With PBEsol, we obtain for MnFe2 intermetallic (Cmme, no. 67) ((100) plane strained biaxially by +1.6%) an average volume per atom of 11 A^3/atom.